Crystal; Symmetry; Theory; Formation energy [eV/atom]
S2 Sr3 Te1; P3̄m1, no. 164; DFT-r2SCAN; -2.30